DFT results

r2SCAN gives KSnBr3 (P213) a bulk modulus B of 11 GPa.
r2SCAN predicts that TaV4P5 (P-6m2) has a bulk modulus B of 185 GPa.
PBE predicts that Y5Sc2B13 (Pm) has a bulk modulus B of 145 GPa.
r2SCAN gives Os2MnGa (Fm-3m) a bulk modulus B of 271 GPa.
r2SCAN+rVV10 gives K2NiHgH6 (Fm-3m) a bulk modulus B of 23 GPa.
r2SCAN gives NaPtZn2 (Fm-3m) a bulk modulus B of 99 GPa.
r2SCAN predicts that Sc6FeTe2 (P-62m) has a bulk modulus B of 71 GPa.
PBE predicts that NaB2F7 (P2_1) has a bulk modulus B of 10 GPa.
r2SCAN predicts that Co2Be3 (P-3m1) (spin-restricted) has a bulk modulus B of 143 GPa.
PBE gives Ce2Ti7N11 (C2/m) a bulk modulus B of 224 GPa.
r2SCAN gives LaRuGe3 (I4mm) a bulk modulus B of 105 GPa.
r2SCAN predicts that CoB (Cmcm) has a bulk modulus B of 318 GPa.
r2SCAN gives PdF2 (Immm) a bulk modulus B of 71 GPa.
r2SCAN predicts that KSi2As3 (C2/m) has a bulk modulus B of 29 GPa.
r2SCAN predicts that MgAuIn (P-62m) has a bulk modulus B of 76 GPa.
r2SCAN predicts that CrB-type NbB (Cmcm) has a bulk modulus B of 273 GPa.
r2SCAN gives Ti2CuSb3 (P-4m2) a bulk modulus B of 101 GPa.
r2SCAN predicts that GdTaRu2 (Fm-3m) has a bulk modulus B of 185 GPa.
r2SCAN gives Rb2NiP2 (Cmcm) a bulk modulus B of 24 GPa.
r2SCAN gives LaRe2Ru2Si2 (Cmmm) (spin-restricted) a bulk modulus B of 184 GPa.
r2SCAN gives VPtSi (Pnma) a bulk modulus B of 183 GPa.
r2SCAN gives NiGe (P63/mmc) a bulk modulus B of 155 GPa.
r2SCAN predicts that sudburyite (PdSb) (P6_3/mmc) has a bulk modulus B of 115 GPa.
r2SCAN+rVV10 predicts that cubic Na3Bi has a bulk modulus B of 22 GPa.